compound  case  functional  remark  result
Ru(0001), with a quarter layer of O in hcp hollows (2×2)  band of the C-C stretch of CH3 bonded to C (2 modes per cell) at the reacting site after the step ZnEt2 → ZnEt* + Et*, 1.0 nm² surface cell  r²SCAN+rVV10  such values missed their lab check in r2SCAN+rVV10; the product may have lower forms  harmonic wave number of the lowest-energy mode in the band 1004 cm⁻¹; max. harmonic freq. in the band 1016 cm⁻¹
β-Si₃N₄(10-10) with NH₂ and NH coverages of 4.5 and 4.5 nm⁻²  band of the N-H stretch of weakly hydrogen-bonded NH bonded to two Si (3 modes per cell) at the reacting site after the step N-H* + HfCl4 → N-HfCl3* + HCl, 1.3 nm² surface cell  r²SCAN+rVV10  such values missed their lab check in r2SCAN+rVV10; the product may have lower forms  harmonic wave number of the lowest-energy mode in the band 3470 cm⁻¹; max. harmonic freq. in the band 3514 cm⁻¹; harmonic frequency ω seen with the IR field perpendicular to the surface plane 3493 cm⁻¹; band position (harmonic, electric vector parallel to the surface) 3486 cm⁻¹
α-cristobalite SiO₂(101) surface with 4.9 single silanol groups per nm²  band of the O-H stretch of weakly hydrogen-bonded OH bonded to Si (3 modes per cell) at the reacting site after the step O-MoCl4* + BEt3 → O-MoEtCl3* + BEt2Cl (earlier: MoCl5 binds at O-H and loses Cl as HCl), 1.6 nm² surface cell  r²SCAN+rVV10  such values missed their lab check in r2SCAN+rVV10; the product may have lower forms  harmonic wave number of the lowest-energy mode in the band 3721 cm⁻¹; max. harmonic freq. in the band 3763 cm⁻¹
H-passivated Si(100)-2×1 surface made up of H–Si–Si–H dimers  band of the skeletal bend at N bonded to two C and Hf (mixed with the skeletal bend at Hf bonded to three N and Si; the 3rd highest in wavenumber of 3 such; 2 modes per cell) at the reacting site after the step Si-H* + Hf(NEt2)4 → Si-Hf(NEt2)3* + HNEt2, 1.2 nm² surface cell  r²SCAN+rVV10  the product may have lower forms  harmonic wave number of the lowest-energy mode in the band 384 cm⁻¹; max. harmonic freq. in the band 389 cm⁻¹